DFT results

| crystal | space group | case | functional | remark | result |
|---|---|---|---|---|---|
| molybdenum disilicide | I4/mmm, tetragonal | Y in solid solution, rich limits set by the pure elements or spontaneous vacancies, ignoring other compounds | optB86b-vdW on r2SCAN geometries | the same calculation in r2SCAN missed its lab check; may not be converged with the cell's size; this route is in doubt | equilibrium activation energy of diffusion by Mo vacancies, from its most stable site (Mo-rich) 9.86 eV; equilibrium activation energy of diffusion by Mo vacancies, from its most stable site (Si-rich) 7.39 eV |
| dimolybdenum carbide | Pbcn, orthorhombic | Zr in solid solution, rich limits set by the pure elements or spontaneous vacancies, ignoring other compounds | optB86b-vdW on r2SCAN geometries | the same calculation in r2SCAN missed its lab check | equilibrium activation energy of diffusion by Mo vacancies, from its most stable site (Mo-rich) 5.31 eV; equilibrium activation energy of diffusion by Mo vacancies, from its most stable site (C-rich) 5.03 eV |